Computed values

| Compound | Symmetry | Case | experiment | Theory | Calculated smallest direct gap [eV] |
|---|---|---|---|---|---|
| OsP4 | C2221 | - | OsP4 (h, triclinic, P-1): band gap 0.6 eV (powder, 450 to 500 K, thermal gap, twice the resistivity activation energy, resistivity vs temperature) | PBEsol | 1.008 |
| GaAl2As3 | Imm2 | - | - | HSE06 | 2.321 |
| rhombohedral Al7P5As2 | R3m | - | - | HSE06 | 2.967 |
| trigonal Zn3S2Te | P3m1 | - | - | HSE06 | 1.261 |
| monoclinic AuAg3CsRbAs2 | Cm | in the RbCsAg3AuP2 lattice | - | HSE06 | 1.534 |
| rhombohedral AlGa2Y2N5 | R-3m | - | - | HSE06 | 2.653 |
| ferroelectric TaLiO3 | - | under uniaxial strain of +1.5% in the [0001] direction | unstrained TaLiO3 (R3c): smallest direct gap 4.9 eV (298 K) | HSE06 | 4.876 |
| monoclinic Cd2Zn2SeTe3 | C2 | - | - | r2SCAN0 | 2.566 |
| hexagonal GaCaAsO | P63mc | - | - | r2SCAN | 2.203 |
| triclinic GaAgCl3Br | P1 | - | - | HSE06 | 4.641 |
| GaAlN2 | R3m | - | - | r2SCAN | 3.196 |
| tetragonal ZnMg3O4 | P4/mmm | - | - | LDA | 3.586 |